Simulation summary

fluorinated wurtzite ZnO(10-10), with 11.9 F per nm², surface Zn atom (bonded to 2 O and F, and to F of the adsorbate; 2.7 Å below the adsorbate-free surface's top heavy atom) beside reacted F2 (split into 2 × F (on Zn)), coverage 0.75 per nm² | HSE06 ΔSCF on r2SCAN+rVV10 geometries (remark: its lab check passed, but had no case like this; the surface is metastable, as it has a lower form; other products may be lower) | core-level Zn 2p3/2 binding-energy shift (relative to the substrate's own line): 0.94 eV